Al2Hf2O7 (Fd-3m) / DFT-PBEsol / shear modulus 138 GPa / Young's modulus 348 GPa
NaMgSbO4 (Pbcn) / DFT-HSE06 / calculated band gap 4.5 eV
ordered Hg0.5Cd0.25Zn0.25S (#121) / DFT-r2SCAN / net magnetic moment 0.0 μB/atom
Ca3SiO (#221), (110) facet / DFT-PBEsol / work function 1.8 eV
Na2ZnSbI (#129) / DFT-r2SCAN / net magnetic moment 0.0 μB/atom
Sc5Hf2Ta3Os10 (#139) / DFT-r2SCAN / volume 16 Å³/atom
BaSc6Te8 (#10) / DFT-PBEsol / volume 29 Å³/atom
HfSe2S (#11), (100) facet / r2SCAN+rVV10 / surface energy 0.3 J/m2